formula; space group; functional; result
KPtAgH6; No. 149; r2SCAN; "electron effective mass m_n* (density of states) 1.3 m₀; effective conduction band density of states (300 K) 3.7e+19 cm^-3; energy of the next conduction band above the lowest one 1.88 eV; effective mass (holes) 0.71 m₀; density of states effective mass of holes 1.4 m₀; effective DOS N_v (T = 300 K) 4e+19 cm^-3"
Rb3UCl6; P21/c; r2SCAN+U; "electron effective mass m_n* (density of states) 0.46 m₀; effective conduction band density of states (300 K) 7.7e+18 cm^-3; energy distance to the next-lowest conduction band with the same spin orientation 0.10 eV; absolute energy difference between the majority- and minority-spin conduction band edges 0.06 eV; density of states effective mass of holes 37 m₀; effective DOS N_v (T = 300 K) 5.6e+21 cm^-3"
Li3Cr2TiS6; C2/m; r2SCAN; "electron effective mass m_n* (density of states) 1.6 m₀; effective conduction band density of states (300 K) 5.2e+19 cm^-3; energy distance to the next-lowest conduction band with the same spin orientation 0.09 eV; effective mass (holes) 2.1 m₀; density of states effective mass of holes 3.5 m₀; effective DOS N_v (T = 300 K) 1.7e+20 cm^-3"
RbLiTcCl6; No. 163; r2SCAN+rVV10; "electron effective mass m_n* (density of states) 13 m₀; effective conduction band density of states (300 K) 1.2e+21 cm^-3; energy distance to the next-lowest conduction band with the same spin orientation 0.00 eV; effective mass (holes) 9.1 m₀; density of states effective mass of holes 6.8 m₀; effective DOS N_v (T = 300 K) 4.4e+20 cm^-3"
PH4I; P4/nmm; r2SCAN+rVV10; "electron effective mass m_n* (density of states) 0.85 m₀; effective conduction band density of states (300 K) 2e+19 cm^-3; energy of the next conduction band above the lowest one 0.00 eV; effective mass (holes) 1.8 m₀; density of states effective mass of holes 3.0 m₀; effective DOS N_v (T = 300 K) 1.3e+20 cm^-3"
RbRh3S5; No. 12; r2SCAN; "electron effective mass m_n* (density of states) 3.1 m₀; effective conduction band density of states (300 K) 1.4e+20 cm^-3; energy of the next conduction band above the lowest one 0.12 eV; effective mass (holes) 2.5 m₀; density of states effective mass of holes 4.5 m₀; effective DOS N_v (T = 300 K) 2.4e+20 cm^-3"
YP5; No. 11; r2SCAN; "electron effective mass m_n* (density of states) 0.71 m₀; effective conduction band density of states (300 K) 1.5e+19 cm^-3; energy of the next conduction band above the lowest one 0.74 eV; effective mass (holes) 0.77 m₀; density of states effective mass of holes 0.77 m₀; effective DOS N_v (T = 300 K) 1.7e+19 cm^-3"
Rb2PdBr2Cl2; Pmm2; r2SCAN+rVV10; "electron effective mass m_n* (density of states) 1.6 m₀; effective conduction band density of states (300 K) 5e+19 cm^-3; energy of the next conduction band above the lowest one 3.97 eV; effective mass (holes) 6.6 m₀; density of states effective mass of holes 11 m₀; effective DOS N_v (T = 300 K) 8.6e+20 cm^-3"
VCoRuSi; No. 216; HSE06; "electron effective mass m_n* (density of states) 0.66 m₀; effective conduction band density of states (300 K) 1.4e+19 cm^-3; effective mass (holes) 1.5 m₀; density of states effective mass of holes 4.3 m₀; effective DOS N_v (T = 300 K) 2.2e+20 cm^-3"
Li3MnFe2(BO3)3; P1; r2SCAN+U; "electron effective mass m_n* (density of states) 0.66 m₀; effective conduction band density of states (300 K) 1.3e+19 cm^-3; energy distance to the next-lowest conduction band with the same spin orientation 0.49 eV; density of states effective mass of holes 26 m₀; effective DOS N_v (T = 300 K) 3.4e+21 cm^-3; energy offset ΔE to the next same-spin valence band 0.02 eV"
KGeH2; No. 1; r2SCAN; "electron effective mass m_n* (density of states) 0.97 m₀; effective conduction band density of states (300 K) 2.4e+19 cm^-3; energy of the next conduction band above the lowest one 0.53 eV; effective mass (holes) 1.4 m₀; density of states effective mass of holes 2.6 m₀; effective DOS N_v (T = 300 K) 1e+20 cm^-3"
ordered CsI0.75Br0.25; No. 65; r2SCAN+rVV10; "electron effective mass m_n* (density of states) 0.36 m₀; effective conduction band density of states (300 K) 5.4e+18 cm^-3; energy of the next conduction band above the lowest one 0.24 eV; effective mass (holes) 5.7 m₀; density of states effective mass of holes 6.0 m₀; effective DOS N_v (T = 300 K) 3.7e+20 cm^-3"
Rb3TaTe2Se2; Fmm2; r2SCAN+rVV10; "electron effective mass m_n* (density of states) 1.1 m₀; effective conduction band density of states (300 K) 2.9e+19 cm^-3; energy of the next conduction band above the lowest one 0.14 eV; effective mass (holes) 1.1 m₀; density of states effective mass of holes 1.2 m₀; effective DOS N_v (T = 300 K) 3.3e+19 cm^-3"
Fr3(HSeO4)(SeO4); No. 8; r2SCAN; "electron effective mass m_n* (density of states) 0.48 m₀; effective conduction band density of states (300 K) 8.4e+18 cm^-3; energy of the next conduction band above the lowest one 1.22 eV; effective mass (holes) 47 m₀; density of states effective mass of holes 23 m₀; effective DOS N_v (T = 300 K) 2.7e+21 cm^-3"
Cs2ZnTiSe4; No. 70; r2SCAN+rVV10; "electron effective mass m_n* (density of states) 2.5 m₀; effective conduction band density of states (300 K) 1e+20 cm^-3; energy of the next conduction band above the lowest one 0.00 eV; effective mass (holes) 1.7 m₀; density of states effective mass of holes 2.9 m₀; effective DOS N_v (T = 300 K) 1.2e+20 cm^-3"
BaNiScSe3; No. 2; r2SCAN+rVV10; "electron effective mass m_n* (density of states) 4.2 m₀; effective conduction band density of states (300 K) 2.2e+20 cm^-3; energy distance to the next-lowest conduction band with the same spin orientation 0.01 eV; effective mass (holes) 1.2 m₀; density of states effective mass of holes 2.2 m₀; effective DOS N_v (T = 300 K) 8.4e+19 cm^-3"